Calculated properties

Zn(N(CH3)2)(C2H5) adsorbed on Mo(110) by r2SCAN+rVV10//rev-vdW-DF2 (remark: the same calculation in rev-vdW-DF2 missed its lab check) -> adsorption energy E$_{ads}$ (negative = bound) -2.98 eV, E$_f$ (vs. Zn(s), CH$_4$(g), NH$_3$(g), H$_2$(g)) 2.09 eV
fluorinated α-Al$_2$O$_3$(0001) (15.3 bridging F/nm²) with adsorbed SiH$_4$, coverage 0.73 per nm², intact by rev-vdW-DF2//r2SCAN+rVV10 (remark: not checked against measurements) -> adsorption energy (negative if bound) -0.16 eV